Calculated properties

Ti2HfRh3 in P4/mmm by SevenNet-l3i5 (machine-learned potential) -> bulk modulus 174 GPa